Simulation summary

compound; symmetry; system; theory; remark; substitution energy E_sub [eV]
Ni5Al2Ge; C2/m; arsenic-for-germanium substitution (AsGe), 1 out of 4; r2SCAN+rVV10; doubtful: it includes the strain energy of another functional's geometry; 0.41
InGeGaTe3; P3m1; zinc-for-gallium substitution (ZnGa), 1 out of 4; GGA-PBEsol; doubtful; 0.10
TaRhP; Pnma; sulfur-for-phosphorus substitution (SP), 1 out of 8; r2SCAN+SOC; doubtful: it includes the strain energy of another functional's geometry; 1.41
SrCaSn2O6; Pmn2_1; antimony-for-calcium substitution (SbCa), 1 out of 4; MACE-MPA-0 (machine-learned potential); -; 4.93
AgCu8Se6; R-3; Te substituting for Se, 1 in 12; DFT-LDA; doubtful: it includes the strain energy of another functional's geometry; 0.12
Ba2UCoO6; Fm-3m; sulfur-for-oxygen substitution (SO), 1 out of 24; GGA-PBEsol; -; 2.80
LaSn2Sb; P4/mmm; arsenic-for-antimony substitution (AsSb), 1 out of 8; r2SCAN+D3(BJ); -; -0.07
PtB; R-3m; Pd substituting for Pt, 1 in 14; HSE; -; 0.27
Zr5Co2Ga; I4/mcm; aluminum-for-gallium substitution (AlGa), 1 out of 4; PET-OMat-S (machine-learned potential); -; 0.41
GaPSe4; P-42c; tellurium-for-selenium substitution (TeSe), 1 out of 32; PET-OMat-S+D3(BJ) (machine-learned potential); -; 0.43
SiGe; R3; magnesium-for-silicon substitution (MgSi) (site 3 of 4), 1 out of 24; r²SCAN; -; 1.66
Ti4CuAl3; P3m1; indium-for-aluminum substitution (InAl) (next to 9 Al and 3 Cu), 1 out of 12; MACE-MPA-0 (machine-learned potential); -; 0.62
rhombohedral Bi; R-3m; Cd substituting for Bi, 1 in 32; SCAN+rVV10; doubtful: it includes the strain energy of another functional's geometry; 0.87
HfTe5; Cmcm; tin-for-hafnium substitution (SnHf), 1 out of 6; r2SCAN+rVV10; doubtful; 3.81
damiaoite (PtIn2); -; cobalt-for-platinum substitution (CoPt), 1 out of 8; GGA-PBEsol; -; 1.71
AsO2; -; Se substituting for O (site 1 of 3) in a sheet, 1 in 16; HSE; doubtful: it includes the strain energy of another functional's geometry; 1.80